## Cd1 F10 Hg4 (space group I4/m)
DFT (r2SCAN) results
valence-band separation Ev1 − Ev2: 0.00 eV

## CaPbBr4 (space group P2/m)
r²SCAN+rVV10 results
convex hull distance ΔE_hull: 20 meV atom⁻¹
crystal binding energy relative to isolated atoms: 3.53 eV atom⁻¹
D_calc: 4.66 g/cm³
E_form (SOC): -1.607 eV atom⁻¹

## Mn1 O6 Pb1 Tl2 (space group R3)
DFT (r2SCAN) results
lead electric field gradient (Vzz): 11.7 ×10²¹ V/m²
Pb quadrupolar asymmetry parameter ηQ: 0.02
manganese electric field gradient (Vzz): -0.21 ×10²¹ V/m²
Mn quadrupolar asymmetry parameter ηQ: 0.25
magnitude of CQ(Mn): 1.69 MHz
highest NQR transition frequency for Mn: 0.500 MHz

## Ca1 Mn1 S3 Sr1 (space group Pnma)
DFT (r2SCAN) results
magnitude of CQ(Ca): 0.812 MHz
highest NQR transition frequency for Ca: 0.162 MHz
manganese electric field gradient (Vzz): -0.54 ×10²¹ V/m²
Mn quadrupolar asymmetry parameter ηQ: 0.86
magnitude of CQ(Mn): 4.34 MHz
highest NQR transition frequency for Mn: 1.17 MHz

## Ge4 Sr3 Zn4 (space group Immm)
DFT (r2SCAN) results
real dielectric function ε1(633 nm): 12
imaginary part of the relative permittivity at 633 nm: 16

## Cs2SiTe2S (space group C2/m)
hybrid DFT (HSE06) results
calculated bandgap: 2.84 eV

## Hg2 P2 Se6 (space group C2/c)
r²SCAN+rVV10 results
average QTAIM charge of Hg: 0.45 e
average QTAIM charge of P: 0.41 e
average QTAIM charge of Se: -0.29 e

## Cr1 Si1 Ti1 (space group Pnma)
DFT (r2SCAN) results
free-carrier plasma frequency: 2.60 eV
root mean square (RMS) electron velocity on the Fermi surface: 2.51 ×10⁵ m/s
ρλ: 20.8 ×10⁻¹⁶ Ω m²
ωp,min: 1.02 eV
maximum plasma frequency: 4.19 eV
electrical resistivity times electron mean free path (ρ·λ) for transport along the best axis: 8.64 ×10⁻¹⁶ Ω m²